Measurements on La2O3 (C-form, Ia-3) find an optical gap of 5.6 eV (film, onset of strong absorption, UV absorption edge). Within DSH, hexagonal La2O3 (space group P-3m1) is found to have a theoretical minimum direct band gap of 6.623 eV.
HfZr3Au2 (space group P4mm, no. 99) was studied in HSE06, where its volume equals 21.0 Å^3/atom.
InAl2N3 (space group P3m1, no. 156) was studied in PBEsol on HSE06 bands + spin-orbit coupling, where its hole drift mobility μ_p (⊥ c, T = 300 K) equals 40.73 cm² V⁻¹ s⁻¹, its hole mobility along the c axis at 300 K equals 0.641 cm² V⁻¹ s⁻¹, its 300 K mobility of holes in the loading direction equals 0.641 cm² V⁻¹ s⁻¹ and its mean hole mobility transverse to the applied stress at 300 K equals 40.73 cm² V⁻¹ s⁻¹.
Sr2HfPtO6 (space group C2/m, no. 12) (under biaxial strain of +1.5% in the (001) plane) was studied in PBEsol (remark: without LO-TO splitting), where its highest-frequency Γ mode without LO–TO splitting equals 789 1/cm.
Cu2InGaSe2S2 (space group Fmm2, no. 42) was studied in PET-OMat-S (machine-learned potential), where its Voigt–Reuss–Hill shear modulus equals 26.50 GPa, its modulus of elasticity (Hill average) equals 69.69 GPa, its highest phonon frequency at q = 0 for the cell used in the calculation equals 304.9 1/cm, its formation energy referenced to the I-42m phases of Cu2InGaS4 and Cu2InGaSe4 equals 6.728 meV/atom, its Poisson's ratio (Voigt–Reuss–Hill average) equals 0.315 and its longitudinal sound velocity v_l (polycrystalline) equals 4.421 km/s.
Within PBEsol, Rb2KTeH (space group P4/mmm, no. 123) is found to have an average electron effective mass of 0.44 m0.
Within HSE06+D3(BJ), TiSnS2Se2 (space group P-3m1, no. 164) is found to have a theoretical VBM–CBM gap of 0.49 eV.
Within PBEsol, BaCaMg (space group P4/nmm, no. 129) is found to have a DOS near E_F (about ±0.2 eV) of 1.050 states/eV per atom, a Voigt–Reuss–Hill shear modulus of 10.02 GPa, a modulus of elasticity (Hill average) of 24.90 GPa, an elastic constant C11 of 23.32 GPa, an elastic constant C12 of 11.03 GPa and an elastic constant C13 of 13.36 GPa.
MnIr7 (space group Fm-3m, no. 225) was studied in optB86b-vdW (remark: not the ground state), where its DOS near E_F (about ±0.2 eV) equals 1.004 states/eV per atom, its spin polarization P close to the Fermi level equals 27.18 % and its maximum atom-resolved spin moment equals 2.530 μ_B.
MnIr3 (space group P2/m, no. 10) was studied in PBEsol, where its theoretical VBM–CBM gap equals 0.00 eV.
TiWVC3 (space group P3m1, no. 156) was studied in HSE06, where its E_form equals -0.48 eV atom⁻¹.
InGa2AlSb4 (space group Cm, no. 8) was studied in PET-OMAD-S (machine-learned potential), where its lowest ω_opt(Γ) (< 0 if imaginary) equals 37.09 1/cm.
Measurements on MgO (Fm-3m) at ambient pressure find a density of 3.58 g/cm³ (Irtran 5). Within r2SCAN, h-magnesium monoxide (at p = 8 GPa) is found to have an a of 3.418 angstrom, a unit cell dimension c of 4.110 angstrom, a ρ_calc of 3.219 g/cm³, an avg. NN distance r_NN of 1.973 angstrom, a minimum first-shell coordination distance d_min of O of 1.973 angstrom and a longest O bond length in the first coordination shell of 2.055 angstrom.
Within HISS, Lu4Ir2AgAuC2 (space group I4/mmm) (+1.12% shear strain between [100] and [001]) is found to have a theoretical VBM–CBM gap of 0.00 eV.
Within HSE06, KRbLaYS4 (space group P2/m, no. 10) is found to have a hole effective mass m_h* harmonically averaged over directions of 0.660 m0, a Voigt–Reuss–Hill shear modulus of 25.44 GPa, a modulus of elasticity (Hill average) of 63.54 GPa, a highest phonon frequency at q = 0 for the cell used in the calculation of 271.7 1/cm, a Poisson's ratio (Voigt–Reuss–Hill average) of 0.249 and a longitudinal sound velocity v_l (polycrystalline) of 4.660 km/s.
Within r2SCAN, CuGeAsTe (space group R3m, no. 160) (constrained to the CuSiAsTe lattice) (remark: without LO-TO splitting) is found to have a highest-frequency Γ mode without LO–TO splitting of 262 1/cm.